Calculated properties

PET-OMat-S (machine-learned potential) gives Si2GeSn in #160 (sheared by +4.5% between the [11-20] and [0001] axes) a ΔE vs. the undeformed cell of 5.362 meV per atom and a τ_shear of 1.513 GPa.
EAM (force field) predicts that TaWCo3Cu in #160 (ε_biax = +0.5% in the (0001) plane) has a ΔE vs. the undeformed cell of 0.647 meV per atom and an average in-plane stress (tensile positive) of 1.629 GPa.
rev-vdW-DF2 gives trigonal GeSb4Te7 ((0001)-plane biaxial strain: +2%, cell clamped out of plane) a ΔE vs. the undeformed cell of 7.447 meV per atom and an average in-plane stress (tensile positive) of 1.795 GPa.
MACE-MPA-0+D3(BJ) (machine-learned potential) gives Zn3InGaO6 in #160 (ε_biax = +1.2% in the (0001) plane) a ΔE vs. the undeformed cell of 2.528 meV per atom and an average in-plane stress (tensile positive) of 2.734 GPa.
MACE-MPA-0+D3(BJ) (machine-learned potential) gives GdGa3O6 in #8 (ε_biax = +3.6% in the (001) plane) a ΔE vs. the undeformed cell of 22.57 meV per atom and an average in-plane stress (tensile positive) of 7.910 GPa.
PBEsol+U gives CdZnTe2 in #156 (ε_biax = -2.4% in the (0001) plane) a ΔE vs. the undeformed cell of 9.993 meV per atom and an average in-plane stress (tensile positive) of -2.111 GPa.
optB88-vdW gives BN in P-6m2 (+3% biaxial strain in the (0001) plane) a ΔE vs. the undeformed cell of 49.91 meV per atom and an average in-plane stress (tensile positive) of 28.25 GPa.
GGA-PBEsol predicts that HfZrO4 in #65 (ε_biax = -3% in the (001) plane) has a ΔE vs. the undeformed cell of 27.16 meV per atom and an average in-plane stress (tensile positive) of -11.58 GPa.
GFN1-xTB (tight binding) gives Co2NiSi6 in #164 (ε_biax = +1.2% in the (11-20) plane) a ΔE vs. the undeformed cell of 2.097 meV per atom and an average in-plane stress (tensile positive) of 1.938 GPa.
GGA-PBEsol predicts that Ta3NbSe16I2 in F222 (-1% uniaxial strain along [001]) has a ΔE vs. the undeformed cell of 0.413 meV per atom and a uniaxial stress σ (positive in tension) of -0.469 GPa.
PET-OMat-S (machine-learned potential) predicts that CrVO4 in #113 (ε_biax = -2.4% in the (100) plane) has a ΔE vs. the undeformed cell of 9.832 meV per atom and an average in-plane stress (tensile positive) of -6.361 GPa.
GGA-PBE predicts that Ta2Nb4AsP5 in Cm (+0.5% uniaxial strain along [001]) has a ΔE vs. the undeformed cell of 0.213 meV per atom and a uniaxial stress σ (positive in tension) of 0.925 GPa.
PET-OMAD-S (machine-learned potential) predicts that TaNbN in Cm (+4.5% biaxial strain in the (001) plane) has a ΔE vs. the undeformed cell of 54.54 meV per atom and an average in-plane stress (tensile positive) of 14.54 GPa.
GGA-PBE gives a 2D slab of BSb (biaxially strained in plane by +3.6%) a ΔE vs. the undeformed cell of 54.66 meV per atom and a mean in-plane stress (σxx + σyy)/2 (negative in compression) of 3.688 N/m.
PET-OMat-S (machine-learned potential) predicts that TaVMoC2 in #160 (+1.5% uniaxial strain parallel to [1-100]) has a ΔE vs. the undeformed cell of 2.796 meV per atom and a uniaxial stress σ (positive in tension) of 5.077 GPa.
MACE-MPA-0 (machine-learned potential) predicts that LuNi4P2 in #136 (ε_biax = -0.75% in the (100) plane) has a ΔE vs. the undeformed cell of 1.149 meV per atom and an average in-plane stress (tensile positive) of -1.964 GPa.
GGA-PBEsol gives Sr4PtO6 in #167 (+2% uniaxial strain parallel to [1-100]) a ΔE vs. the undeformed cell of 1.987 meV per atom and a uniaxial stress σ (positive in tension) of 2.303 GPa.
PET-OMat-S (machine-learned potential) gives C15 LaNi2 (ε_biax = +1% in the (110) plane) a ΔE vs. the undeformed cell of 1.278 meV per atom and an average in-plane stress (tensile positive) of 1.242 GPa.
PET-MAD-S 1.6 (machine-learned potential) predicts that RhIrO4 in #65 (ε_biax = +1% in the (100) plane) has a ΔE vs. the undeformed cell of 3.853 meV per atom and an average in-plane stress (tensile positive) of 5.686 GPa.
PET-OMat-S+D3(BJ) (machine-learned potential) gives MoSSe in #186 (+0.8% uniaxial strain parallel to [1-100]) a ΔE vs. the undeformed cell of 0.626 meV per atom and a uniaxial stress σ (positive in tension) of 1.369 GPa.
MACE-MPA-0 (machine-learned potential) gives AgGaSeTe in #9 ((001)-plane biaxial strain: +2.4%, cell clamped out of plane) a ΔE vs. the undeformed cell of 8.721 meV per atom and an average in-plane stress (tensile positive) of 1.916 GPa.
PET-OMat-S+D3(BJ) (machine-learned potential) predicts that MgSn2O3 in #11 (+2.4% [010] uniaxial strain, lateral dimensions fixed) has a ΔE vs. the undeformed cell of 3.495 meV per atom and a uniaxial stress σ (positive in tension) of 2.633 GPa.
GFN1-xTB (tight binding) gives Bi5SbSe4Te5 in #8 (ε_biax = -1.2% in the (001) plane) a ΔE vs. the undeformed cell of 1.601 meV per atom and an average in-plane stress (tensile positive) of -0.776 GPa.
MACE-MPA-0 (machine-learned potential) gives nickeline (NiAs) in P63/mmc (-1% biaxial strain in the (0001) plane) a ΔE vs. the undeformed cell of 2.862 meV per atom and an average in-plane stress (tensile positive) of -3.107 GPa.